Simulation summary

With r2SCAN+rVV10, we obtain for a t-ZrO2 (110) slab in vacuum (P42/nmc, 6 cation layers) (indexing cell 3.6 Å × 3.6 Å × 5.2 Å, HCl uptake of 2 per 26 Å² per side) (remark: not checked against measurements) an E(parent bulk) − E(monoclinic P21/c bulk) of 60.9 meV per cation.
Calculations on a t-Hf0.5Zr0.5O2 (001) slab in vacuum (P42/nmc, 4 cation layers) (3.6 x 3.6 x 5.2 Å reference cell for hkl, interleaved Hf and Zr planes, uncovered surfaces) with HSE06 on r2SCAN+rVV10 geometries (remark: not checked against measurements) yield an E(parent bulk) − E(monoclinic P21/c bulk) of 124.3 meV per cation.